Crystal	Case	Functional	Remark	Quadrupole coupling C_Q of ¹¹⁵In [MHz]
amorphous InGaZnO4	In atom (bonded to 6 O at 2.12 to 2.27 Å), defect-free, quenched sample 8	HSE06 on r2SCAN geometries	such values missed their lab check, which had only other elements; a learned potential made the glass	-177